Calculated properties

We ran PBEsol on Sc8Se7N (space group I4/mmm, no. 139) (two solute atoms far from each other) (remark: doubtful: the cell's symmetry or starting geometry may have kept it from a lower structure) and found that its E(pair) − E(isolated defects) is 0.650 eV.
When Ta4Cr7Mo (space group P2/m) (far pair) is calculated with SCAN+rVV10 (remark: doubtful: it includes the strain energy of another functional's geometry), the E(pair) − E(isolated defects) is 0.006 eV.
We ran MACE-MPA-0 (machine-learned potential) on Mn3Ir2Pt10Ga (space group P4mm, no. 99) (mid pair) and found that its E(pair) − E(isolated defects) is 0.046 eV.
We ran r2SCAN on Mg7BeC16 (space group Immm, no. 71) (two solute atoms far from each other) and found that its E(pair) − E(isolated defects) is 1.579 eV.
We ran PET-OMat-S (machine-learned potential) on Ag13Al2Ga11O26 (space group P-1, no. 2) (closely spaced dopants) and found that its E(pair) − E(isolated defects) is -0.016 eV.
We ran r2SCAN on Pd11SiIn4 (space group Immm) (middle pair) (remark: doubtful) and found that its E(pair) − E(isolated defects) is -0.625 eV.
We ran HSE06 on Cu7IrAl8O16 (space group C2/m, no. 12) (mid pair) (remark: doubtful: it includes the strain energy of another functional's geometry) and found that its E(pair) − E(isolated defects) is -0.638 eV.
When Pt6NbAl8 (space group P-31m) (far pair) is calculated with HSE03 (remark: doubtful: it includes the strain energy of another functional's geometry), the E(pair) − E(isolated defects) is -0.035 eV.
When LaTi7Ni4 (space group I-4m2, no. 119) (mid pair) is calculated with r2SCAN+SOC (remark: doubtful: it includes the strain energy of another functional's geometry), the E(pair) − E(isolated defects) is -0.296 eV.
When Sn6GaGe8C3 (space group P1, no. 1) (two solute atoms far from each other) is calculated with HSE06 (remark: doubtful: it includes the strain energy of another functional's geometry), the E(pair) − E(isolated defects) is -0.202 eV.
We ran HSE06 on Nb11ReAl4 (space group Cc) (far pair) (remark: doubtful: it includes the strain energy of another functional's geometry) and found that its E(pair) − E(isolated defects) is -0.033 eV.
We ran vdW-DF2 on Ag4Hg2Sn2S5ClSe2 (space group P1, no. 1) (closely spaced dopants) (remark: doubtful: it includes the strain energy of another functional's geometry) and found that its E(pair) − E(isolated defects) is -0.653 eV.
We ran HSE06 on W3As5Br (space group C2/m, no. 12) (closely spaced dopants) (remark: doubtful: it includes the strain energy of another functional's geometry) and found that its E(pair) − E(isolated defects) is -1.744 eV.
When InGa7AsP7 (space group Pm) (middle pair) is calculated with SevenNet-l3i5 (machine-learned potential) (remark: doubtful: the cells may differ in a second way, such as a distortion that only some of them made, so their differences needn't come from the stated change), the E(pair) − E(isolated defects) is 0.028 eV.
When Nb12Al13Co (space group P1, no. 1) (mid pair) is calculated with BEEF-vdW (remark: doubtful: it includes the strain energy of another functional's geometry), the E(pair) − E(isolated defects) is 0.250 eV.
We ran HSE06 on Mg2Ag2Ga2Se5I (space group Cm) (middle pair) (remark: doubtful: it includes the strain energy of another functional's geometry) and found that its E(pair) − E(isolated defects) is -0.658 eV.